DFT results

According to r2SCAN+rVV10, a surface Ta atom (bonded to 10 Ta, and to F of the adsorbate; 0.1 Å above the adsorbate-free surface's top heavy atom; one of 2 alike) beside reacted HF (split into F (on Ta) and H (on Ta)) on clean Ta(110) (adsorbate coverage of 0.81 per nm²) (remark: other products may be lower) has a shortest bond length Ta-Ta of 2.80 Å, a longest bond length Ta-Ta of 3.32 Å and a bond length Ta-F (to the adsorbate) of 2.25 Å.